Be + Ca system (two neutral atoms in free space), lowest electronic state found, relative to the separate atoms; scalar-relativistic Hartree-Fock (remark: not checked against measurements); interaction energy (0.3 Å apart) 859.1 eV; interaction energy (0.35 Å apart) 598.7 eV; interaction energy (0.4 Å apart) 431.4 eV; interaction energy (0.45 Å apart) 321.5 eV; interaction energy (0.5 Å apart) 247.4 eV; interaction energy (0.6 Å apart) 157.2 eV
Sr + Ag system (two neutral atoms in free space), lowest electronic state found, relative to the separate atoms; scalar-relativistic CCSD(T) (remark: not checked against measurements); interaction energy (1 Å apart) 202.5 eV; interaction energy (1.1 Å apart) 128.4 eV; interaction energy (1.2 Å apart) 83.24 eV; interaction energy (1.3 Å apart) 54.78 eV; interaction energy (1.4 Å apart) 36.39 eV; interaction energy (1.5 Å apart) 24.28 eV
Si + Ag system (two neutral atoms in free space), lowest electronic state found, relative to the separate atoms; scalar-relativistic LDA (remark: not checked against measurements); interaction energy (0.5 Å apart) 1220.0 eV; interaction energy (0.6 Å apart) 697.7 eV; interaction energy (0.7 Å apart) 425.8 eV; interaction energy (0.8 Å apart) 268.0 eV; interaction energy (0.9 Å apart) 163.8 eV; interaction energy (1 Å apart) 99.43 eV
H + Lu system (two neutral atoms in free space), lowest electronic state found, relative to the separate atoms; scalar-relativistic CCSD(T) (remark: not checked against measurements); interaction energy (0.3 Å apart) 483.3 eV; interaction energy (0.35 Å apart) 329.3 eV; interaction energy (0.4 Å apart) 232.8 eV; interaction energy (0.45 Å apart) 168.5 eV; interaction energy (0.5 Å apart) 123.9 eV; interaction energy (0.6 Å apart) 69.38 eV